Calculated properties

monolayer SnSe in the SnS structure, at +1% biaxial strain, uniform polarization reversal at fixed lattice, at the transition state; r2SCAN+rVV10 (remark: not checked against measurements); shortest Sn-Se distance (Sn with 5 neighbors): 2.67 Å; longest Sn-Se distance (Sn with 5 neighbors): 3.35 Å